{"formula": "HfZrTi2Se8", "sg": "C2/m", "case": "sheet, 1 layer", "xc": "r2SCAN+D3(BJ)", "enthalpy of formation [eV atom⁻¹]": -1.32}
{"formula": "MoTa2Ge2Si4", "sg": "C2", "case": "(001)-oriented surface, 19.8-Å-thick slab", "xc": "MACE-MPA-0 (machine-learned potential)", "γ_surf [J m-2]": 1.53}
{"formula": "AuPdSb2", "case": "slab model of the (10-10) surface, ≈15 Å thick, Sb → As substitution at the outermost Sb sites", "xc": "DFT-HSE06", "electronic density of states near the Fermi level (within about 0.2 eV) [states/eV per atom]": 0.373}
{"formula": "NiAs-type AlP", "sg": "P63/mmc", "case": "Sn substituting for P, 1 in 18", "xc": "DFT-HSE06", "electronic density of states near the Fermi level (within about 0.4 eV) [states/eV per atom]": 0.140}
{"formula": "BiBa3NaO6", "sg": "R-3c", "case": "substitutional N impurity at the O site, site fraction 1/24", "xc": "DFT (LDA)", "remark": "doubtful: it includes the strain energy of another functional's geometry", "substitutional energy [eV]": 4.97}
{"formula": "ZnIrLa", "sg": "Pnma", "case": "(010)-oriented surface, 8.3-Å-thick slab", "xc": "DFT-r2SCAN", "mean nearest-neighbour distance [angstrom]": 2.635, "vertical distance between the film's topmost and bottommost nuclei [angstrom]": 6.509, "shortest interatomic distance [angstrom]": 2.560}
{"formula": "GaAl3B2As6", "sg": "P3m1", "case": "Si substituting for As (site 3 of 6), 1 in 24", "xc": "DFT-r2SCAN", "remark": "doubtful: the moment doesn't fit the electron count, so bands are partly filled on this k-mesh", "total magnetization of the cell [μ_B]": 0.540, "largest local magnetic moment (spin contribution) [μ_B]": 0.095}
{"formula": "Ga2CrMn3", "sg": "Amm2", "xc": "vdW-DF-cx", "remark": "doubtful: it includes the strain energy of another functional's geometry", "excess enthalpy over a mechanical mixture of I4/mmm Mn2Ga and I4/mmm Cr2Ga [meV per atom]": -16.48}
{"formula": "Mg6Si2N", "sg": "Fm-3m", "case": "substitutional Sn impurity at the Mg site, site fraction 1/48", "xc": "AM05", "electronic density of states near the Fermi level (within about 0.4 eV) [states/eV per atom]": 0.313}
{"formula": "GaNiPtSc", "sg": "P-6m2", "case": "(11-20)-oriented surface, 10.4-Å-thick slab", "xc": "BEEF-vdW", "electron work function [eV]": 4.39}
{"formula": "LiSrP", "sg": "P-6m2", "case": "(11-20) surface, 4.2 Å film", "xc": "DFT-PBEsol", "γ_surf [J m-2]": 0.65}
{"formula": "W15Pd", "sg": "Cmmm", "case": "middle one of the dopant pairs", "xc": "DFT-r2SCAN", "remark": "doubtful", "defect pairing energy (negative when pairing is favourable) [eV]": -0.106}
{"formula": "MnSrF6", "sg": "R-3m", "case": "substitutional Cl impurity at the F site, site fraction 1/24", "xc": "DFT-r2SCAN", "substitutional energy [eV]": 2.85}
{"formula": "Al3CuLa", "sg": "Fmm2", "xc": "MACE-MPA-0 (machine-learned potential)", "bulk modulus B0 [GPa]": 79}
{"formula": "AuGaSe2", "sg": "P42/m", "case": "(101) surface, 13.2 Å film", "xc": "DFT-HSE06", "calculated band gap [eV]": 3.04}
{"formula": "CaIrP", "sg": "P213", "case": "Co substituting for Ir, 1 in 8", "xc": "DFT-PBEsol", "electronic density of states near the Fermi level (within about 0.4 eV) [states/eV per atom]": 0.276}
{"formula": "Pb2CdSnTe4", "sg": "P4mm", "case": "Cl substituting for Te (next to 1 Cd, 1 Pb and 4 Sn), 1 in 16", "xc": "DFT (LDA)", "electronic density of states near the Fermi level (within about 0.4 eV) [states/eV per atom]": 0.135}
{"formula": "Zn2RuZr3", "sg": "P-3m1", "case": "(10-10)-oriented surface, 12.0-Å-thick slab", "xc": "r2SCAN+SOC", "electron work function [eV]": 3.80}
{"formula": "BiPd4As3", "sg": "Imm2", "case": "(010)-oriented surface, 18.0-Å-thick slab", "xc": "TM", "electron work function [eV]": 4.97}
{"formula": "Pt2TiHfSe6Te2", "sg": "P1", "xc": "optB88-vdW", "calculated band gap [eV]": 0.00}
{"formula": "CaSr2O3", "sg": "P-3m1", "xc": "DFT-PBEsol", "elastic Debye temperature θD [K]": 487.4}
{"formula": "AuRhMg2", "sg": "Fm-3m", "xc": "HISS", "electronic density of states near the Fermi level (within about 0.4 eV) [states/eV per atom]": 0.311}
{"formula": "PbLa2I2", "sg": "R-3m", "case": "neutral La vacancy, 35-atom supercell", "xc": "DFT (LDA)", "total magnetization of the cell [μ_B]": 1, "largest local magnetic moment (spin contribution) [μ_B]": 0.160}
{"formula": "TiHf2Te6", "case": "neutral Ti-on-Te antisite (next to 3 Hf) in a sheet, 27-atom supercell", "xc": "r2SCAN+SOC", "electronic density of states near the Fermi level (within about 0.4 eV) [states/eV per atom]": 0.589}